the study of a defect (r²SCAN, against HSE06's band edges) gives the F_i defect in rock salt ZnO (Fm-3m, No. 225) a defect's formation energy in mid-gap, under the growth that favours it of 2.90 eV and a mid-gap cost of interstitial F from its element of 0.00 eV. the study of a defect (r²SCAN+rVV10, against HSE06's band edges, with one trapped carrier's self-interaction removed) predicts that the Ag_Mg defect in ordered Mg0.25Cd0.75Te (Amm2, No. 38) has a defect's formation energy in mid-gap, under the growth that favours it of 0.30 eV. the study of a defect (r²SCAN+rVV10, against HSE06's band edges) gives interstitial As in In3GaSb4 (I-42m) a defect's formation energy in mid-gap, under the growth that favours it of 2.47 eV and an interstitial's formation energy in mid-gap, from its element of 2.00 eV. the study of a defect (r²SCAN, against HSE06's band edges) gives the Sn_Bi defect in Bi2Ti4O11 (C2/c, No. 15) a defect's formation energy in mid-gap, under the growth that favours it of 1.41 eV. the study of a defect (r²SCAN, against HSE06's band edges) predicts that the O_i defect in Zn2SiO4 phase IV has a defect's formation energy in mid-gap, under the growth that favours it of 2.95 eV and an interstitial's formation energy in mid-gap, from its element of 1.85 eV. the study of a defect (r²SCAN, against HSE06's band edges) gives the Al_i defect in sinoite (Si2ON2) a defect's formation energy in mid-gap, under the growth that favours it of 5.35 eV and an interstitial's formation energy in mid-gap, from its element of 4.07 eV. the study of a defect (r²SCAN+rVV10, against HSE06's band edges) gives the Ag_i defect in InSiAs (Imm2, No. 44) a defect's formation energy in mid-gap, under the growth that favours it of 1.73 eV and an interstitial's formation energy in mid-gap, from its element of 1.73 eV. the study of a defect (r²SCAN, against HSE06's band edges) predicts that the Mg_Y defect in YMoN3 (C2/c, No. 15) has a defect's formation energy in mid-gap, under the growth that favours it of 3.18 eV. the study of a defect (r²SCAN, against HSE06's band edges) gives the Mg_i defect in wurtzite-stannite Cu2HgGeS4 (Pmn2_1, No. 31) a defect's formation energy in mid-gap, under the growth that favours it of 2.34 eV and an interstitial's formation energy in mid-gap, from its element of -0.67 eV. the study of a defect (r²SCAN+rVV10, against HSE06's band edges) gives the Cu_Cd defect in ordered CdSe0.25S0.75 (Pmn2_1, No. 31) a defect's formation energy in mid-gap, under the growth that favours it of 0.71 eV. the study of a defect (r²SCAN, against HSE06's band edges) predicts that the Li_i defect in YSc3O6 (P2_1/m, No. 11) has a defect's formation energy in mid-gap, under the growth that favours it of -1.24 eV and an interstitial's formation energy in mid-gap, from its element of -1.37 eV. the study of a defect (r²SCAN+rVV10, against HSE06's band edges) predicts that the Pd_Al defect in ordered Ga0.25Al0.75Sb (P-43m, No. 215) has a defect's formation energy in mid-gap, under the growth that favours it of 2.42 eV. the study of a defect (r²SCAN+rVV10, against HSE06's band edges) gives interstitial Ga in Ag2HgSiTe2Se2 (C2) a defect's formation energy in mid-gap, under the growth that favours it of 1.48 eV and an interstitial's formation energy in mid-gap, from its element of 0.76 eV. the study of a defect (r²SCAN+rVV10, against HSE06's band edges) gives interstitial C in Sn3WO6 (C2/c) a defect's formation energy in mid-gap, under the growth that favours it of 3.62 eV and an interstitial's formation energy in mid-gap, from its element of 3.62 eV. the study of a defect (r²SCAN, against HSE06's band edges, with one trapped carrier's self-interaction removed) predicts that the In_Ti defect in ordered Ba0.875Sr0.125TiO3 (I4mm, No. 107) has a defect's formation energy in mid-gap, under the growth that favours it of -0.15 eV. the study of a defect (r²SCAN+rVV10, against HSE06's band edges) predicts that interstitial Se in Mg3HgTe4 (P-43m) has a defect's formation energy in mid-gap, under the growth that favours it of 1.74 eV and an interstitial's formation energy in mid-gap, from its element of 0.76 eV. the study of a defect (r²SCAN, against HSE06's band edges) predicts that the Ni_i defect in In4GeSe4 (Pa-3, No. 205) has a defect's formation energy in mid-gap, under the growth that favours it of 1.33 eV and an interstitial's formation energy in mid-gap, from its element of 0.80 eV. the study of a defect (r²SCAN, against HSE06's band edges, with one trapped carrier's self-interaction removed) gives the Sb_S defect in 15R-ZnS (R3m, No. 160) a defect's formation energy in mid-gap, under the growth that favours it of 1.64 eV. the study of a defect (r²SCAN+rVV10, against HSE06's band edges) predicts that the Ca_Ga defect in AgMg2GaTe4 (I-42m, No. 121) has a defect's formation energy in mid-gap, under the growth that favours it of 1.29 eV. the study of a defect (r²SCAN+rVV10, against HSE06's band edges) gives interstitial Mg in AgCd2AlTe4 (I-42m) a defect's formation energy in mid-gap, under the growth that favours it of 2.00 eV and an interstitial's formation energy in mid-gap, from its element of 0.28 eV. the study of a defect (r²SCAN, against HSE06's band edges) predicts that interstitial Ag in Cu2ZnSnS4 (I-42m) has a defect's formation energy in mid-gap, under the growth that favours it of 1.93 eV and an interstitial's formation energy in mid-gap, from its element of 1.93 eV. the study of a defect (r²SCAN, against HSE06's band edges) predicts that the Mn_Hf defect in Hf3O3N2 (Cmcm, No. 63) has a defect's formation energy in mid-gap, under the growth that favours it of 2.04 eV. the study of a defect (r²SCAN, against HSE06's band edges) predicts that the O_i defect in Cu2HgSnTe4 (I-42m, No. 121) has a defect's formation energy in mid-gap, under the growth that favours it of 2.02 eV and an interstitial's formation energy in mid-gap, from its element of -0.55 eV. the study of a defect (r²SCAN, against HSE06's band edges) predicts that the As_S defect in zinc blende BeS (F-43m, No. 216) has a defect's formation energy in mid-gap, under the growth that favours it of 1.27 eV.